Calculated properties

rhombohedral Cu₂ScAlO₄ [R3̄m] ((1+1) SL) was studied in GGA-PBEsol, where its static k value equals 11.4.

Within GGA-PBEsol, trigonal TaNbMo₂C₂ [P3m1] is found to have a cell volume per atom of 13.0 Å³/atom.

rhombohedral Cu₃C [R3̄c] was studied in TM, where its density of electronic states g(E) within roughly 0.4 eV on either side of the Fermi level equals 0.497 states/eV per atom.

Within HSE06, LaBrClI [P-1] (2 + 2 superlattice) is found to have a cell volume per atom of 32.4 Å³/atom.